DFT results

Within v2-sregTM, Cr2S3 [R-3c, #167] is found to have a maximum site-projected spin moment of 2.501 Bohr magnetons. Experimentally, Cr2S3 (β, R-3) has an ordered moment of 1.36 μB (for Cr, 4.2 K, Cr II site).
Fe4CoPdAu2 [I4/mmm] was studied in PBEsol, where its net spin moment equals 1.63 μB per atom.
Fe3Pd5 [P4/mmm, #123] (-2.4% uniaxial deformation along [100]) was studied in LDA, where its net spin moment equals 1.28 μB per atom.
Within LDA, C12H28NiP2Se4 [P21/c, #14] (at p = 3 GPa) (remark: doubtful) is found to have an orientationally averaged effective hole mass (harmonic average) of 8.156 mₑ.